formula	system	method	remark	result
Si in place of one Rh atom 5.2 Å below the Rh(110) surface	-	BEEF-vdW on rescaled rev-vdW-DF2 geometries	the same calculation in rev-vdW-DF2 missed its lab check on pure metals	reaction energy ΔE for host + Si(s) → Si-substituted host + Rh(s) -1.36 eV
S_Ir defect 0.3 Å beneath the Al/Ir-terminated (110) surface of IrAl	S relaxes off the site	rev-vdW-DF2	this method missed its lab check on pure metals; metastable, as the impurity lies lower away from the site	substitution energy of S for Ir (S referenced to gas-phase H2S minus H2, Ir to solid Ir) -0.10 eV; energy of the impurity at this site relative to the same kind of site 4.4 Å deep (negative means more stable here) -3.62 eV
substitutional Rh on the Ta site in amorphous Ta4N	mean over sites	RPBE on r2SCAN geometries	not checked against measurements; a learned potential made the glass	substitution energy with bulk Rh and bulk Ta as reference states -0.10 eV
S in place of one Ru atom 4.6 Å below the Ru(10-10) surface	-	rev-vdW-DF2	this method missed its lab check on pure metals	substitution energy of S for Ru (S referenced to gas-phase H2S minus H2, Ru to solid Ru) 1.87 eV
Pt substituting for one Al atom at a depth of 4.3 Å in Al/Rh-terminated RhAl(110)	-	BEEF-vdW on rescaled rev-vdW-DF2 geometries	the same calculation in rev-vdW-DF2 missed its lab check on pure metals	reaction energy ΔE for host + Pt(s) → Pt-substituted host + Al(s) 2.62 eV
Si-terminated MnP-type RhSi(011) with one Si atom replaced by Mo at a depth of 1.4 Å	axes b < a < c	RPBE on rescaled rev-vdW-DF2 geometries	the same calculation in rev-vdW-DF2 missed its lab check on pure metals; a whole plane shifted sideways, so it may depend on the slab's size	reaction energy ΔE for host + Mo(s) → Mo-substituted host + Si(s) 3.08 eV
Mg in place of one Al atom 5.3 Å below the Al-terminated Al3Ta(110) surface	-	RPBE on rescaled rev-vdW-DF2 geometries	the same calculation in rev-vdW-DF2 missed its lab check on pure metals	reaction energy ΔE for host + Mg(s) → Mg-substituted host + Al(s) 0.97 eV
B_Si in PtSi(011) (Si termination, depth 5.1 Å)	axes b < a < c	rev-vdW-DF2	this method missed its lab check on pure metals	ΔE_sub (B from BH3(g) − 3/2 H2(g), Si to Si(s)) 0.31 eV
Al-terminated (001) surface of θ-CuAl2 with one first-layer Al atom replaced by Zn	-	rev-vdW-DF2	this method missed its lab check on pure metals	reaction energy ΔE for host + Zn(s) → Zn-substituted host + Al(s) 0.05 eV; energy of the impurity at this site relative to the same kind of site 4.7 Å deep (negative means more stable here) -0.21 eV
substitutional W on the Ta site in amorphous Ru50Ta50	mean over sites	r²SCAN	not checked against measurements; a learned potential made the glass; only 2 sites gave a value	substitution energy with bulk W and bulk Ta as reference states 0.74 eV
As substituting for one Al atom at a depth of 4.2 Å in Al/Ni-terminated NiAl(110)	-	BEEF-vdW on rescaled rev-vdW-DF2 geometries	the same calculation in rev-vdW-DF2 missed its lab check on pure metals	ΔE_sub (As from AsH3(g) − 3/2 H2(g), Al to Al(s)) 1.04 eV
substitutional Mg on the W site in amorphous W2N	mean over sites	PBEsol on r2SCAN geometries	not checked against measurements; a learned potential made the glass	substitution energy with bulk Mg and bulk W as reference states 0.60 eV
B_Ti defect 0.2 Å beneath the Si/Ti-terminated (0001) surface of Ti5Si3	B relaxes off the site	RPBE on rescaled rev-vdW-DF2 geometries	the same calculation in rev-vdW-DF2 missed its lab check on pure metals	ΔE_sub (B from BH3(g) − 3/2 H2(g), Ti to Ti(s)) 0.72 eV; energy of the impurity at this site relative to the same kind of site 5.1 Å deep (negative means more stable here) -1.56 eV
O_Si in NiSi2(111) (Si termination, depth 1.4 Å)	O relaxes off the site	rev-vdW-DF2	this method missed its lab check on pure metals; metastable, as the impurity lies lower away from the site	substitution energy of O for Si (O referenced to gas-phase H2O minus H2, Si to solid Si) 1.66 eV; energy of the impurity at this site relative to the same kind of site 4.6 Å deep (negative means more stable here) 0.12 eV
I_Si in δ-Ni2Si(100) (Ni termination, depth 0.6 Å)	axes b < a < c, I relaxes off the site	r2SCAN+rVV10 on rescaled rev-vdW-DF2 geometries	the same calculation in rev-vdW-DF2 missed its lab check on pure metals; the clean slab may be magnetic	reaction energy for substituting I for Si, consuming HI(g) and yielding ½ H2(g) and Si(s) -0.39 eV
W in place of one Si atom 3.8 Å below the Co/Si-terminated CoSi2(110) surface	-	rev-vdW-DF2	this method missed its lab check on pure metals	reaction energy ΔE for host + W(s) → W-substituted host + Si(s) 1.02 eV
Ru in place of one Si atom 4.2 Å below the Ru/Si-terminated CsCl-type RuSi(110) surface	-	RPBE on rescaled rev-vdW-DF2 geometries	the same calculation in rev-vdW-DF2 missed its lab check on pure metals	reaction energy ΔE for host + Ru(s) → Ru-substituted host + Si(s) 2.86 eV
one F atom filling a monovacancy 2.5 Å beneath the Cu(110) surface	-	RPBE on rescaled rev-vdW-DF2 geometries	the same calculation in rev-vdW-DF2 missed its lab check on pure metals	reaction energy for substituting F for Cu, consuming HF(g) and yielding ½ H2(g) and Cu(s) 2.00 eV; energy of the impurity at this site relative to the same kind of site 3.7 Å deep (negative means more stable here) -0.08 eV
S_Si defect 4.4 Å beneath the Co/Si-terminated (100) surface of CoSi	-	RPBE on rescaled rev-vdW-DF2 geometries	the same calculation in rev-vdW-DF2 missed its lab check on pure metals; the clean slab may be magnetic	substitution energy of S for Si (S referenced to gas-phase H2S minus H2, Si to solid Si) 2.50 eV
As in place of one Al atom 2.4 Å below the Al(111) surface	-	rev-vdW-DF2	this method missed its lab check on pure metals	ΔE_sub (As from AsH3(g) − 3/2 H2(g), Al to Al(s)) -0.47 eV; energy of the impurity at this site relative to the same kind of site 4.7 Å deep (negative means more stable here) -0.07 eV
Mo-substituted tetragonal WSi2(112) (Si-terminated, one Si → Mo, site depth 4.4 Å)	-	RPBE on rescaled rev-vdW-DF2 geometries	the same calculation in rev-vdW-DF2 missed its lab check on pure metals	reaction energy ΔE for host + Mo(s) → Mo-substituted host + Si(s) 2.00 eV
Hf_Ru in RuAl(100) (Al-terminated, site depth 1.3 Å)	-	RPBE on rescaled rev-vdW-DF2 geometries	the same calculation in rev-vdW-DF2 missed its lab check on pure metals	reaction energy ΔE for host + Hf(s) → Hf-substituted host + Ru(s) 1.19 eV; energy of the impurity at this site relative to the same kind of site 4.3 Å deep (negative means more stable here) 1.04 eV
O_Sc in ScSi(010) (Sc termination, depth 2.6 Å)	axes c < a < b, O relaxes off the site	rev-vdW-DF2	this method missed its lab check on pure metals	substitution energy of O for Sc (O referenced to gas-phase H2O minus H2, Sc to solid Sc) 2.04 eV; energy of the impurity at this site relative to the same kind of site 4.8 Å deep (negative means more stable here) -0.16 eV
substitutional Zr on the Ru site in amorphous Ru50Ta50	mean over sites	RPBE on r2SCAN geometries	not checked against measurements; a learned potential made the glass; only 2 sites gave a value	substitution energy with bulk Zr and bulk Ru as reference states 0.70 eV